Crystal; Symmetry; Method; K0 [GPa]
SrRuO4; I41/amd; r²SCAN; 65
rhombohedral Hf2GeTe2; #166; r²SCAN; 34